Calculated properties

We ran r2SCAN+rVV10 on a freestanding ZrO₂ membrane with (001) faces and 5 cation layers, derived from the antipolar orthorhombic Pbca polymorph (indexed on a 10.1 × 5.3 × 5.1 Å cell, bare) (remark: not checked against measurements; the k-mesh can miss a band edge) and found that its energy from the valence band maximum to the vacuum level (average of both surfaces) is 6.98 eV, its electron affinity referenced to the mean vacuum level of the two surfaces is 3.11 eV and its calculated band-gap energy (counting any surface states) is 3.87 eV.
When a free-standing (011) film of 8 cation layers cut from monoclinic (P21/c) HfO2 (with 1 × (O replaced by 2 F) on each face per 37 Å² cell) is calculated with one-shot HSE06 on r2SCAN+rVV10 orbitals and geometries (remark: this method missed its lab check; the k-mesh can miss a band edge), the bulk-referenced ionization potential (average of the two surfaces) is 9.04 eV.
When a free-standing (110) film of 6 cation layers cut from tetragonal (P42/nmc) Hf0.5Zr0.5O2 (indexed on a 3.6 × 3.6 × 5.2 Å cell, Hf and Zr in alternate planes, 2×1 cell, bare, held to its symmetry) is calculated with r2SCAN+rVV10 (remark: not checked against measurements; keeps its phase only while its symmetry is held; the k-mesh can miss a band edge), the energy from the valence band maximum to the vacuum level (average of both surfaces) is 7.44 eV, the electron affinity referenced to the mean vacuum level of the two surfaces is 3.65 eV and the calculated band-gap energy (counting any surface states) is 3.78 eV.